Calculated properties

Ta3Ga2N (space group P4132), face: (1 1 0) | r²SCAN | surface energy of the lowest termination of (110): 1.48 J/m² | work function of the lowest termination of (110): 4.66 eV
Zr₃P (space group P4₂/n), face: (1 1 0) | r²SCAN | surface energy of the lowest termination of (110): 1.76 J/m²
L12 scandium trialuminide (space group Pm3̄m), face: (1 1 0) | r²SCAN | surface energy of the lowest termination of (110): 1.45 J/m² | work function of the lowest termination of (110): 4.12 eV
CuNiPdO4 (space group Imma), face: (1 1 0) | r²SCAN | surface energy of the lowest termination of (110): 0.84 J/m²